Calculated properties

DFT-LDA run on Ti2BiNaO6 (Cmm2, no. 35), at 4 gigapascals finished: mass per unit volume = 6.214 g/cc, average nearest-neighbor distance = 1.951 Å, shortest Bi nearest-neighbor distance = 2.301 Å [experimental value: Na0.5Bi0.5TiO3 (alloy, rhombohedral perovskite, R3c) at ambient pressure: density 6.01 g/cm³ (ceramic, X-ray density, powder XRD Rietveld)]
MACE-MPA-0+D3(BJ) (machine-learned potential) run on brucite MgH2O2, under +6.75% shear between [0001] and [1-100] finished: elastic strain energy = 3.115 meV/atom, τ = 1.619 GPa
LDA (VWN) run on NiFe (P4/mmm, no. 123), keeping the FePd lattice finished: mean density of states in a window of roughly ±0.2 eV centred on EF = 0.862 states/eV per atom, spin polarization around the Fermi energy = -55.61 %, maximum site-projected spin moment = 2.788 Bohr magnetons [experimental value: unstrained Fe0.5Ni0.5 (alloy, Fm-3m): ordered moment 2.6 μB (for Fe, neutron diffraction and magnetometry)]
MS2 run on TiGeSi2O8 (Imm2, no. 44) (remark: doubtful: it includes the strain energy of another functional's geometry) finished: enthalpy of formation = -2.46 eV per atom